DFT results

Q: What does r²SCAN give for a (211)-oriented tetragonal dimolybdenum boride surface [I4/mcm]?
A: The vacuum work function is 4.69 eV.

Task: estimate the r2SCAN+U result for cesium vanadium trichloride [P63/mmc].
Answer: mass density 3.44 g/cm3 and decomposition energy (negative if stable) -59 meV/atom

Q: What does an independent-particle absorption spectrum (r2SCAN, shifted to HSE06's gap) give for Cu6TaVS8 [F-43m] (gap: HSE06, wavelength: 589, thickness: 500)?
A: The calculated absorption onset offset E_onset − E_g is 0.29 eV, the difference in optical absorption threshold between polarizations is 0.00 eV, the linear absorption coefficient at a wavelength of 589 nm is 0.00 per μm, the maximum theoretical power conversion efficiency (PCE) of a solar absorber layer 500 nm thick is 10.7 %, the index of refraction n for 589 nm light is 2.82 and the refractive-index anisotropy at 589 nm is 0.000.

Q: What does r²SCAN give for FeNiGe [Cmcm]?
A: The average volume per atom is 12.4 Å3/atom.

Task: estimate the G0W0 with the Bethe-Salpeter equation (from r2SCAN) result for Li3TaS4 [P-43m] (remark: estimated for the indirect exciton, with the direct one at 3.82 eV).
Answer: calculated E_g^opt (G0W0+BSE) 3.50 eV

Q: What does GGA-PBE give for LaBr [Fm-3m]?
A: The ΔE_f is -1.23 eV per atom.

Q: What does r²SCAN give for LuYCo6B4 [P6/mmm]?
A: The maximum magnetic moment on an individual atom is 0.59 μ_B, the magnetisation μ_0M is 0.05 T, the spin polarization ratio at the Fermi energy (absolute value) is 5 % and the E(lowest non-FM order) − E(FM) is -9 meV per magnetic atom.

Task: estimate the G0W0@r2SCAN result for BaAlSi5O2N7 [P1].
Answer: calculated minimum direct gap minus fundamental gap from G0W0, excluding exciton binding 0.61 eV

Task: estimate the r²SCAN result for Sr2H3(NH2) [Imm2].
Answer: net magnetic moment μ 0.00 Bohr magnetons per atom

Task: estimate the GGA-PBE result for PrZn2 [Imma].
Answer: average volume per atom 22.0 Å3/atom

Task: estimate the r²SCAN result for Zr2Fe3Co [R-3m].
Answer: net magnetic moment μ 1.17 Bohr magnetons per atom

Q: What does r2SCAN+D4 give for CuTe2Cl [P21/c]?
A: The mass density is 5.32 g/cm3 and the decomposition energy (negative if stable) is -46 meV/atom.

Q: What does r2SCAN with independent particles and HSE06's gap give for Lu3GaO6 [Cmc21] (gap: HSE06, wavelength: 589, thickness: 500)?
A: The high-frequency dielectric constant ε_∞ in the independent-particle approximation is 3.76.

Task: estimate the r²SCAN result for TiMnSb [P4/nmm].
Answer: mass density 6.73 g/cm3, decomposition energy (negative if stable) -26 meV/atom, cohesion energy 3.89 eV per atom and DOS at E_F 0.43 per eV per atom

Task: estimate the r2SCAN+rVV10 result for CdInCl3 [Pnma].
Answer: ΔE_f -1.27 eV per atom

Task: estimate the r2SCAN+rVV10 result for KOH·4H2O [Amm2] (no spin).
Answer: calculated minimum direct energy gap 5.60 eV

Q: What does GGA-PBE give for Fe5Co3 [Im-3m]?
A: The mass density is 8.21 g/cm3, the decomposition energy (negative if stable) is -7 meV/atom, the cohesion energy is 5.02 eV per atom and the DOS at E_F is 0.36 per eV per atom.

Task: estimate the r2SCAN+rVV10 result for PbSiAs2 [I-42d].
Answer: net magnetic moment μ 0.00 Bohr magnetons per atom

Q: What does a test of r2SCAN+U's magnetic order (no splitting calculated) give for CsCuNiF6 [Imma]?
A: The average altermagnetic splitting ⟨ΔE⟩ from HSE06 is 0.000 eV.

Task: estimate the r²SCAN result for CALYO [Cmc21].
Answer: net magnetic moment μ 0.00 Bohr magnetons per atom

As measured, AgAlTe2 (I-42d) has a band gap of 2.27 eV.
Q: What does HSE give for silver aluminum telluride [P-4m2]?
A: The calculated minimum direct energy gap is 1.43 eV.

Task: estimate the r2SCAN+rVV10 result for AlHSe [C2/m].
Answer: ΔE_f -0.59 eV per atom

Q: What does r²SCAN give for Ba2AgUO6 [I4/m]?
A: The net magnetic moment μ is 0.00 Bohr magnetons per atom.

Q: What does r2SCAN+D4, Reuss's bound at 300 K give for Al2Si3O8(OH)2·H2O [P1]?
A: The r2SCAN Reuss-averaged bulk modulus at 300 K is 21 GPa.